Simulation summary

According to dielectric-dependent PBE0, a-Al0.6Be0.4O1.11N0.12 deposited on 4H-SiC (remark: a learned potential made the glass) has a calculated Eg (insulator) of 6.856 eV. At the dielectric-dependent PBE0 level, a-Hf0.5Si0.5O1.22N0.52 deposited on 4H-SiC (remark: a learned potential made the glass) shows a calculated Eg (insulator) of 5.487 eV. At the dielectric-dependent PBE0 level, amorphous Tb0.6P0.4O1.9 on Ge7Sn (remark: a learned potential made the glass; this method failed its lab check; 4f levels left out) shows a calculated Eg (insulator) of 7.280 eV. At the dielectric-dependent PBE0 level, amorphous Sc0.6Mg0.4O1.3 on GaN (remark: a learned potential made the glass) shows a calculated Eg (insulator) of 6.054 eV. At the dielectric-dependent PBE0 level, a-HfO1.71N0.19 deposited on 1L MoSe2 (remark: a learned potential made the glass; this method failed its lab check) shows a calculated Eg (insulator) of 5.295 eV. According to dielectric-dependent PBE0, amorphous LaSmO3 on GaN (remark: a learned potential made the glass; 4f levels left out) has a calculated Eg (insulator) of 5.289 eV. According to dielectric-dependent PBE0, amorphous Tb0.9Sc0.1O1.5 on 4H-SiC (remark: a learned potential made the glass; 4f levels left out) has a calculated Eg (insulator) of 5.407 eV. According to dielectric-dependent PBE0, a-Ti0.7Hf0.3O2 deposited on InSb (remark: a learned potential made the glass; this method failed its lab check) has a calculated Eg (insulator) of 4.917 eV. According to dielectric-dependent PBE0, a-Dy0.8Zr0.2O1.6 deposited on 4H-SiC (remark: a learned potential made the glass; 4f levels left out) has a calculated Eg (insulator) of 5.864 eV. At the dielectric-dependent PBE0 level, a-Ti0.5Y0.5O1.27N0.32 deposited on 1L MoS2 (remark: a learned potential made the glass; this method failed its lab check) shows a calculated Eg (insulator) of 4.243 eV. According to dielectric-dependent PBE0, a-Hf0.6Ti0.4O2 deposited on Si (remark: a learned potential made the glass; this method failed its lab check) has a calculated Eg (insulator) of 5.332 eV. According to dielectric-dependent PBE0, a-Sm0.9Ti0.1O1.33N0.15 deposited on 4H-SiC (remark: a learned potential made the glass; 4f levels left out) has a calculated Eg (insulator) of 3.987 eV.